{"formula": "CrTiAs(101̄1)", "sg": "P6̄2m", "xc": "DFT (r2SCAN)", "specific surface energy [J/m²]": 1.59}
{"formula": "Zn₄TeSe₃", "sg": "Pmm2", "xc": "DD-RSH-CAM with spin-orbit coupling", "theoretical energy band gap [eV]": 2.41}
{"formula": "K2NiF4-type barium orthostannate", "xc": "r2SCAN+rVV10, harmonic", "r2SCAN wavenumber of the lowest Γ-point optical phonon (negative when imaginary) [cm-1]": 94, "max. phonon frequency at q = 0 (r2SCAN, without NAC) [cm-1]": 623, "lowest cell-doubling phonon frequency (r2SCAN, negative if imaginary) [cm-1]": 48, "max. imag. phonon freq. (r2SCAN, listed as negative, 0 if none) [cm-1]": 0, "r²SCAN maximum phonon frequency ω_max [cm-1]": 724, "mode-averaged phonon frequency ω_avg from the r2SCAN meta-GGA [cm-1]": 269}
{"formula": "NiTc₃(0001)", "sg": "P6₃/mmc", "xc": "DFT (r2SCAN)", "remark": "on (0001), O next to Tc, H to Ni and Tc", "r2SCAN dissociative adsorption energy of H₂O (adjacent fragments) [eV]": -1.32}
{"formula": "Nb₅TiC₄(100)", "sg": "C2/m", "xc": "DFT (r2SCAN)", "remark": "on (100), nearest to Nb", "energy barrier for dissociating gaseous H₂ on the surface (r²SCAN) [eV]": 0.124}
{"formula": "Bi₄B₆O₁₅(001)", "sg": "C2/c", "xc": "DFT (r2SCAN)", "specific surface energy [J/m²]": 0.37}
{"formula": "CdRb₂SiSe₄(110)", "sg": "I4̄2m", "xc": "DFT (r2SCAN)", "specific surface energy [J/m²]": 0.19}
{"formula": "HgLiAsO₄", "sg": "I4̄", "xc": "DFT (r2SCAN)", "E_f [eV atom⁻¹]": -1.34}
{"formula": "Ga₅PdTh(112)", "sg": "P4/mmm", "xc": "RPBE", "ΔE_H (RPBE) [eV]": 0.05}
{"formula": "HfMn6GaGe5", "sg": "P6mm", "xc": "DFT (r2SCAN)", "atomic volume [A^3/atom]": 14.1}
{"formula": "BiCo₈O₁₆P₃F₄", "sg": "P1", "xc": "r2SCAN+U", "theoretical energy band gap [eV]": 1.52}
{"formula": "Ta₃SiC", "sg": "Cmcm", "xc": "DFT (r2SCAN)", "E_f [eV atom⁻¹]": -0.68}
{"formula": "Ru₂PuCa₂", "sg": "C2/c", "xc": "DFT (r2SCAN)", "mass density [g/cm^3]": 7.48, "energy relative to competing phases [meV/atom]": -13, "atomization energy per atom [eV atom⁻¹]": 4.14, "N(EF) [per eV per atom]": 0.47}
{"formula": "tialite (aluminum titanate)", "case": "Ru substitutional on Ti (RuTi)", "xc": "r2SCAN, against HSE06's band edges", "donor level below the CBM [eV]": 2.41, "energy of the defect's acceptor level (E_VBM = 0) [eV]": 3.40, "deepest defect energy level (above the VBM or below the CBM, whichever is closer) [eV]": 2.34}
{"formula": "YRbTe₂", "sg": "P6₃/mmc", "xc": "an optimally tuned hybrid (PBE-based)", "tuned fraction of short-range exact exchange [%]": 41.1, "quadratic spread of the Wannier function used to tune the functional [Å²]": 3.30}
{"formula": "MnLa₂Sb₄", "sg": "P4̄m2", "xc": "r2SCAN, harmonic", "r2SCAN wavenumber of the lowest Γ-point optical phonon (negative when imaginary) [cm-1]": 57, "max. phonon frequency at q = 0 (r2SCAN, without NAC) [cm-1]": 205, "lowest cell-doubling phonon frequency (r2SCAN, negative if imaginary) [cm-1]": 32, "max. imag. phonon freq. (r2SCAN, listed as negative, 0 if none) [cm-1]": 0, "r²SCAN maximum phonon frequency ω_max [cm-1]": 215, "mode-averaged phonon frequency ω_avg from the r2SCAN meta-GGA [cm-1]": 110}
{"formula": "GeAs₄Te₇", "sg": "P3̄m1", "case": "Cu substitutional on As (CuAs)", "xc": "the study of a defect (r2SCAN+rVV10, against HSE06's band edges)", "E_f(defect) at EF = (EV + EC)/2 for the most favorable chemical potentials [eV]": -0.29}
{"formula": "Zn₁₂Sm", "sg": "I4/mmm", "xc": "DFT (r2SCAN)", "remark": "4f moments left out", "total magnetic moment per atom [Bohr magnetons per atom]": 0.00}
{"formula": "Ni₅ZrB₂", "sg": "P2₁/m", "xc": "DFT (r2SCAN)", "mass density [g/cm^3]": 8.08, "energy relative to competing phases [meV/atom]": 110, "atomization energy per atom [eV atom⁻¹]": 5.54, "N(EF) [per eV per atom]": 0.56}
{"formula": "BiSn₂In", "sg": "I4̄2d", "xc": "DFT-PBEsol", "mass density [g/cm^3]": 6.32, "energy relative to competing phases [meV/atom]": 127, "N(EF) [per eV per atom]": 0.15}
{"formula": "TiMoN2", "sg": "P-6m2", "xc": "DFT (r2SCAN)", "atomic volume [A^3/atom]": 9.7}
{"formula": "Ga₃Cu₂Sr", "sg": "P6/mmm", "xc": "DFT (r2SCAN)", "mass density [g/cm^3]": 6.69, "energy relative to competing phases [meV/atom]": 43, "atomization energy per atom [eV atom⁻¹]": 3.34, "N(EF) [per eV per atom]": 0.26}
{"formula": "Ta6Nb3Te2S3", "sg": "P21/m", "xc": "DFT (r2SCAN)", "atomic volume [A^3/atom]": 19.1}
{"formula": "In₂Bi₂Se₅", "sg": "P3̄m1", "xc": "r2SCAN+rVV10", "E_f [eV atom⁻¹]": -0.48}